r2SCAN+rVV10 predicts that hexagonal Ti2AlC (0001) on orthorhombic K2PtS2 (011) has a shortest distance across of 2.33 Å and an interface dipole of 3.23 eV.

r2SCAN+rVV10 gives cubic ThN (100) on orthorhombic ScAlN2 (010) [wurtzite (10-10)] a shortest distance across of 2.26 Å and an interface dipole of 0.58 eV.

r2SCAN+rVV10 gives rhombohedral Pd20Te7 (01-12) on orthorhombic BaTiO3 (100) a shortest distance across of 2.15 Å and an interface dipole of 0.24 eV.

r2SCAN+rVV10 gives orthorhombic AuSn4 (010) on tetragonal TeO2 (101) a shortest distance across of 2.14 Å and an interface dipole of 0.20 eV.

r2SCAN+rVV10 gives cubic Nb3Sn (110) on trigonal Te (10-10) a shortest distance across of 2.82 Å and an interface dipole of -0.83 eV.

r2SCAN+rVV10 gives L12 Ni3Si (100) on tetragonal ZrO2 (001) a shortest distance across of 1.94 Å and an interface dipole of 0.41 eV.

r2SCAN+rVV10 gives cubic ZrRu (100) on rhombohedral Ga2O3 (01-12) a shortest distance across of 2.13 Å and an interface dipole of -0.08 eV.

r2SCAN+rVV10 gives α-V2C (110) on zinc-blende ZnTe (110) a shortest distance across of 2.50 Å and an interface dipole of -0.60 eV.